Computed values

Within r2SCAN, B4 Ba1 Co4 in P4_2/n, no. 86 is found to have a bulk modulus of 180 GPa.
Within r2SCAN, Ag2 Al3 Y2 in C2/m, no. 12 is found to have a permittivity at 633 nm (ε1) of -4.2 and a permittivity at 633 nm (ε2) of 17.
Ga1 I6 Na1 Pb2 in R3, no. 146 was studied in r²SCAN+rVV10, where its mean Bader charge (Na) equals 0.86 e, its mean Bader charge (Pb) equals 1.03 e, its mean Bader charge (Ga) equals 0.57 e and its mean Bader charge (I) equals -0.58 e.
As2 Pd3 Pt1 in Cmc2_1, no. 36 was studied in r2SCAN, where its colour CIELAB (L*) equals 79, its colour CIELAB (a*) equals 1, its colour CIELAB (b*) equals 1 and its colour CIELAB (C*) equals 2.